Computed values

[hybrid DFT (HSE06)] zinc-blende gallium arsenide, W-on-Ga substitution, charge 0, spin 1/2, about D2d symmetry, nucleus: As with 4 Ga at 2.45 to 2.46 Å, 6.17 Å from the atom with the most spin, mean of 4 alike (remark: the ground state is unsure; the isotropic part lacks core polarization; in a test radical the isotropic part was over 25% off the all-electron value): ⁷⁵As hyperfine principal component A1 (ordered by increasing magnitude) = 7.01 MHz, principal HFCC A(⁷⁵As), intermediate in magnitude = 7.30 MHz, ⁷⁵As principal hyperfine coupling constant of largest magnitude = 11.0 MHz